At the r2SCAN+rVV10 level, Sn4In2ScY (I4/mmm) shows a ΔH_f of -0.41 eV/atom. At the r²SCAN level, Bi2Zr (I4/mcm) shows a ΔH_f of -0.34 eV/atom. According to r2SCAN+rVV10, PbBaGeI4 (P2/m) has a ΔH_f of -0.90 eV/atom. According to r²SCAN, In2GeF6 (P-3m1) has a ΔH_f of -2.33 eV/atom. At the rev-vdW-DF2 level, Hf2AsS2 (R-3m) shows a ΔH_f of -1.35 eV/atom. At the r²SCAN level, Li6PCl3 (C2/m) shows a ΔH_f of -1.51 eV/atom. At the r²SCAN level, In2BF5 (P-1) shows a ΔH_f of -2.50 eV/atom. According to HSE, AgInTe2 (I-42d) has a ΔH_f of -0.42 eV/atom. In the lab, it shows a formation enthalpy of -123 kJ/mol. At the r²SCAN level, Cd3Tm (Cmcm) shows a ΔH_f of -0.30 eV/atom. According to r²SCAN, BiAl3Mg2Ba4K (P-6m2) has a ΔH_f of -0.34 eV/atom. At the HSE level, chalcopyrite CaGeN2 shows a ΔH_f of -0.66 eV/atom. At the r2SCAN+rVV10 level, NbTaSe6 (P2_1/m) shows a ΔH_f of -0.76 eV/atom.